Simulation summary

crystal & symmetry & system & functional & computed band-gap energy [eV] \\
\hline
tetragonal CIN & #129 & cell parameters taken from CBrN & r2SCAN+D3(BJ) & 4.05 \\
hexagonal NaGaAsH & #186 & - & hybrid DFT (HSE06) & 2.15 \\